## Ga3 Ge2 Ru1 Sc3 in P31m, neutral Sc_i center, 54-site supercell
HISS results
density of states within about 0.4 eV of the Fermi level: 0.213 states/eV per atom

## As2 S2 Ti7 in Imm2, neutral v_Ti center (3-fold site), 33-site supercell
v2-sregTM results
density of states within about 0.4 eV of the Fermi level: 0.750 states/eV per atom

## post-perovskite CaIrO3, Cl_O center (4-fold site), substituted fraction x = 1/18
mBEEF results
density of states within about 0.4 eV of the Fermi level: 0.506 states/eV per atom

## Cu8 Pt2 Ti1 in Cm
PBEsol results
density of states within about 0.4 eV of the Fermi level: 0.450 states/eV per atom
energy of mixing from Cu8Ti3 and Cu8Pt3 in the C2/m structure: -46.76 meV/atom